hcp Al [P63/mmc], (10-10) surface, 9.9 Å film by revPBE => density of states within about 0.4 eV of the Fermi level 0.472 states/eV per atom
tetragonal Ti₂Cd [I4/mmm], neutral missing Cd atom (VCd), cell size N_atoms = 27 by r²SCAN => density of states within about 0.4 eV of the Fermi level 0.719 states/eV per atom